Crystal  System  Functional  Remark  Result
Ga + Br system (two neutral atoms in free space)  lowest electronic state found, relative to the separated-atom limit  scalar-relativistic LDA  not checked against measurements  interaction energy at a separation of 1.2 Å 45.22 eV; interaction energy at a separation of 1.3 Å 27.99 eV; interaction energy at a separation of 1.4 Å 16.52 eV; interaction energy at a separation of 1.5 Å 8.858 eV; interaction energy at a separation of 1.6 Å 3.748 eV; interaction energy at a separation of 1.8 Å -1.848 eV
an isolated pair of neutral Sb and La atoms  lowest electronic state found, relative to the separate atoms  scalar-relativistic PBE0  not checked against measurements  interaction energy at a separation of 1.4 Å 70.95 eV; interaction energy at a separation of 1.5 Å 49.38 eV; interaction energy at a separation of 1.6 Å 33.99 eV; interaction energy at a separation of 1.8 Å 15.32 eV; interaction energy at a separation of 2 Å 5.395 eV; interaction energy at a separation of 2.2 Å 0.408 eV